Calculated properties

At the PET-OMat-S (machine-learned potential) level, HfNiGe [P63mc] (remark: without LO-TO splitting) shows a highest zone-center phonon frequency of 250 cm-1.
At the rVV10 level, NbSe5 [Cmcm] (remark: without LO-TO splitting) shows a highest zone-center phonon frequency of 299 cm-1.
At the rVV10 level, NbWS3Se [Pm] (remark: without LO-TO splitting) shows a highest zone-center phonon frequency of 373 cm-1.
At the MACE-MPA-0+D3(BJ) (machine-learned potential) level, In2SnO5 [Cmcm] (remark: without LO-TO splitting) shows a highest zone-center phonon frequency of 710 cm-1.
At the rVV10 level, PtPd2Te3Se3 [R3] (remark: without LO-TO splitting) shows a highest zone-center phonon frequency of 183 cm-1.
According to DFT-PBEsol, Ta2AlC [R3m] (remark: without LO-TO splitting) has a highest zone-center phonon frequency of 679 cm-1.
According to SevenNet-l3i5 (machine-learned potential), Au4Ag [C2/m] (remark: doubtful; without LO-TO splitting) has a highest zone-center phonon frequency of 122 cm-1.
According to DFT-PBEsol, Co2Pt7 [Fmmm] (remark: without LO-TO splitting) has a highest zone-center phonon frequency of 222 cm-1.
According to DFT-PBEsol, Mg3Y3Pd2Au [P-62m] (remark: without LO-TO splitting) has a highest zone-center phonon frequency of 276 cm-1.
At the MACE-MPA-0 (machine-learned potential) level, Sr2Mg6Zn3 [P-62m] (remark: without LO-TO splitting) shows a highest zone-center phonon frequency of 231 cm-1.
At the rVV10 level, V2Sn3Se10 [C2/m] (remark: without LO-TO splitting) shows a highest zone-center phonon frequency of 225 cm-1.
According to DFT-PBEsol, Ti4SiC2Sb [P-6m2] (remark: without LO-TO splitting) has a highest zone-center phonon frequency of 628 cm-1.
According to DFT-PBEsol, Hf4AuC2P [P-6m2] (remark: without LO-TO splitting) has a highest zone-center phonon frequency of 540 cm-1.
At the SevenNet-l3i5 (machine-learned potential) level, Sr2Pd2Ag [P4/mbm] (remark: without LO-TO splitting) shows a highest zone-center phonon frequency of 148 cm-1.
At the PET-OMat-S (machine-learned potential) level, Pb4SnS4Se [Imm2] (remark: without LO-TO splitting) shows a highest zone-center phonon frequency of 216 cm-1.
According to DFT-PBEsol, BaCuTeO6 [P312] (remark: without LO-TO splitting) has a highest zone-center phonon frequency of 663 cm-1.
At the DFT-PBEsol level, Ca6Sn2O [P-3m1] (remark: without LO-TO splitting) shows a highest zone-center phonon frequency of 301 cm-1.
According to DFT-PBEsol, SrNiTeO6 [P312] (remark: without LO-TO splitting) has a highest zone-center phonon frequency of 676 cm-1.
At the DFT-PBEsol level, LaY4Se5 [R-3m] (remark: without LO-TO splitting) shows a highest zone-center phonon frequency of 209 cm-1.
According to DFT-PBEsol, KInH [R-3m] (remark: without LO-TO splitting) has a highest zone-center phonon frequency of 1219 cm-1.
According to SevenNet-l3i5 (machine-learned potential), Ru2Co2NiAl5 [R-3m] (remark: without LO-TO splitting) has a highest zone-center phonon frequency of 346 cm-1.
According to DFT-PBEsol, Zr3Pd2In [P4/mmm] (remark: without LO-TO splitting) has a highest zone-center phonon frequency of 197 cm-1.
At the PET-OMAD-S+D3(BJ) (machine-learned potential) level, Ga2Te5 [C2/m] (remark: without LO-TO splitting) shows a highest zone-center phonon frequency of 241 cm-1.
According to DFT-PBEsol, CrRh5 [P-62m] (remark: without LO-TO splitting) has a highest zone-center phonon frequency of 262 cm-1.
At the optB88-vdW level, NaTaOCl4 [C2/m] (remark: without LO-TO splitting) shows a highest zone-center phonon frequency of 490 cm-1.
According to PET-MAD-S 1.6 (machine-learned potential), In4S3Se3 [C2] (remark: without LO-TO splitting) has a highest zone-center phonon frequency of 305 cm-1.
At the DFT-PBEsol level, Cr2CoGe [F-43m] (remark: doubtful; without LO-TO splitting) shows a highest zone-center phonon frequency of 298 cm-1.
According to PET-OMat-S (machine-learned potential), Co2Ni3Cu2 [I4mm] (remark: without LO-TO splitting) has a highest zone-center phonon frequency of 279 cm-1.
According to DFT-PBEsol, YWO4 [Cmmm] (remark: without LO-TO splitting) has a highest zone-center phonon frequency of 795 cm-1.
At the DFT-PBEsol level, Zr4Zn2S [C2/m] (remark: without LO-TO splitting) shows a highest zone-center phonon frequency of 407 cm-1.
According to MACE-MPA-0 (machine-learned potential), Zr3TiVN5 [Imm2] (remark: not the ground state; without LO-TO splitting) has a highest zone-center phonon frequency of 544 cm-1.
According to SevenNet-0 (machine-learned potential), Sr2Au2Al [Fdd2] (remark: without LO-TO splitting) has a highest zone-center phonon frequency of 245 cm-1.